DFT results

According to HSE06+D3(BJ), Hf2S3Se5Te2 (P1) has a computed band gap of 1.16 eV.
At the PBEsol+SOC level, Fe2Ga2S5 (P-3m1) (+2.4% uniaxial strain along [11-20], other dimensions held) (remark: not the ground state) shows a computed band gap of 0.00 eV.
According to r2SCAN, Mg2Ti3 (R-3m) (biaxially strained by -2.4% in the (0001) plane) has a computed band gap of 0.00 eV.
At the HSE06 level, In2Y3Zn (P4/mmm) shows a computed band gap of 0.00 eV.
At the HSE12s level, AsB2Sb (R3m) (-3% uniaxial deformation along [1-100]) shows a computed band gap of 0.71 eV.
According to PBEsol+SOC, AgCo2Ru (P3m1) (external pressure of 9 GPa) has a computed band gap of 0.00 eV.
At the rSCAN level, AuInSe2 (R-3m) shows a computed band gap of 0.29 eV.
At the RS-DDH level, HK3Te (Pm-3m) shows a computed band gap of 4.59 eV.
At the DD-PBE0 level, Cl2SSeY2 (Pmm2) shows a computed band gap of 4.15 eV.
At the r2SCAN level, zinc metatitanate (ZnTiO3) (P-1) shows a computed band gap of 3.64 eV. As measured, ZnTiO3 (R-3) has a band gap of 3.1 eV.
According to LAK, C2CuSbTi4 (P-6m2) has a computed band gap of 0.00 eV.
At the LAK level, Ta3Te (Pm-3n) shows a computed band gap of 0.00 eV.
At the r2SCAN level, LaMgNO (P4/mmm) shows a computed band gap of 0.64 eV.
At the LDA level, Ge2S3SbScSe2 (Cm) shows a computed band gap of 0.88 eV.
According to LDA, Ba3Ca3Sr2Ta4O18 (P-6) has a computed band gap of 3.76 eV.
At the optB86b-vdW level, AsGa2N (P-4m2) ([110]–[001] shear strain: +4.5%) shows a computed band gap of 0.00 eV.